DFT results

Within r2SCAN+rVV10, the band of the rock of NH2 bonded to Si (the lower in wavenumber of 2 such; 2 modes per cell) at the reacting site after the step N-H* + MoCl5 → N-MoCl4* + HCl on β-Si₃N₄(0001) with surface densities of 6.0 nm⁻² for NH₂ and 6.0 nm⁻² for NH (1.5 nm² cell) (remark: such values missed their lab check in r2SCAN+rVV10; other bonds also changed, which the equation doesn't show; the product may have lower forms) is found to have an ω_harm (D in place of H) of 678 cm^-1.